| Crystal | Space group | Case | Functional | Remark | Result |
|---|---|---|---|---|---|
| hexagonal GaN | - | N_i-Fe_Ga associate, charge 0, Cs symmetry, local vibrational mode: the 2nd highest of 4, mainly a stretch of Fe-N | PBEsol at r2SCAN's lattice | - | harmonic wavenumber 857 cm-1 |
| solid C10H30O11Si8 (SMILES C[Si]1(C)O[Si]2(C)O[Si]3(C)O[Si](C)(C)O[Si]4(C)O[Si](C)(O2)O[Si](C)(O1)O[Si](C)(O3)O4) | - | molecular crystal, space group Pnna, 8 formula units per primitive cell | rev-vdW-DF2 | - | mean Si-O bond length 1.644 Å; mean Si-C bond length 1.852 Å; shortest intermolecular C-H contact 2.78 Å; shortest intermolecular Si-H contact 3.20 Å; shortest intermolecular H-H contact 2.29 Å |
| amorphous Ga-Zn oxide (Ga:Zn = 2:1) | - | Ga atom (neighbours O at 1.91, 1.92, 2.11 and 2.17 Å; H at 1.54 Å; nearest metal Ga at 2.83 Å; 1.54 Å from the defect) at an O vacancy with one H 2.6 Å away (charge -1; as H on metal; the missing O was bonded to 3 Ga; the metals nearest to the vacant site are Ga at 1.4 Å, Ga at 1.6 Å, Ga at 2.2 Å, Ga at 3.4 Å and Zn at 3.4 Å) | r2SCAN | such values missed their lab check; a learned potential made the glass; metals trap two of the electrons; the sign means little, as η is near 1 | quadrupole coupling C_Q of ⁷¹Ga 39.8 MHz; field-gradient asymmetry η 0.98 |
| amorphous In-Zn-O with In:Zn = 5:1 | - | O atom (neighbours In at 2.08 Å (which has 5 O), Zn at 2.11 Å (4 O), In at 2.20 Å (5 O), In at 2.36 Å (6 O); 2.85 Å from the defect) at an O vacancy (charge 0; the missing O was bonded to 2 In and 1 Zn; nearest metals Zn at 1.7 Å, In at 2.1 Å, In at 2.5 Å, Zn at 2.7 Å and In at 3.0 Å), spectrum broadened by 1 eV, photon energies calibrated using the experimental ZnO peak | r2SCAN with a full core hole | such values missed their lab check; a learned potential made the glass; it may ionize in a larger cell | onset of the O K-edge absorption (where the cross-section reaches 0.25 Mb) 531.49 eV; centroid of the O K-edge absorption (over 528 to 548 eV) 538.12 eV; peak energy of the O K-edge absorption (1st of 3 peaks) 533.5 eV; peak energy of the O K-edge absorption (2nd of 3 peaks) 538.4 eV; peak energy of the O K-edge absorption (3rd of 3 peaks) 544.7 eV |
| isolated graphene monolayer | - | one impact of a neutral 50 eV Ar atom, normal incidence, impact line 1.10 Å from one top C atom and 1.11 Å from another top C atom, slab at 0 K, at peak force on the projectile | r2SCAN | not checked against measurements; one trajectory, not a mean | potential energy (relative to the slab at rest and the projectile far away) 20.89 eV |
| TaSi2 | P6_222, hexagonal | free-standing (0001) slab, 0.87 nm thick,, at 300 K, for charge transport in the [11-20] direction in a slab of 4 atomic planes | r2SCAN | not checked against measurements | ballistic conductance per width 6.08 G₀/nm; ballistic conductance per cross-sectional area 0.539 ×10¹⁵ S/m²; ratio to the bulk's ballistic conductance per area 1.44; ratio to the bulk's conductivity (at the same constant relaxation time) 1.20 |
| H-covered Ge(001)-2×1 | - | reaction SnH4(g) + H* → SnH3* + H2(g) (exchange with a surface group; the two bonds swap partners) at a surface Sn atom next to Ge, 2.56 nm² cell | rev-vdW-DF2//r2SCAN+rVV10 | not checked against measurements | adsorption energy before reaction (negative if bound) -0.21 eV; reaction energy (from the separated reactants to the separated products) -0.85 eV; reaction energy (from the separated reactants to the adsorbed products, before desorption) -0.89 eV; desorption energy of the gaseous product 0.04 eV |
| CuZn | Pm-3m, cubic | (111) face, slab thickness 16.9 Å, stepped cleavage surface, lateral cell dimensions 4.13 × 7.15 Å, Zn at depth 0.30 Å from the uppermost atom | r2SCAN | may depend on the slab's thickness | Bader charge 0.17 e; shortest Zn-Cu distance 2.468 Å |